DFT results

With r2SCAN meta-GGA, we obtain for the Σ5 (430)/(100)[001] asymmetric tilt grain boundary in bcc W (remark: not checked against measurements) a work of separation into two free surfaces of 5.29 J/m^2.